With hybrid DFT (HSE06), we obtain for orthorhombic SnGe4Si (Imm2) (+2% (001) biaxial strain) a calculated smallest direct gap of 0.215 eV.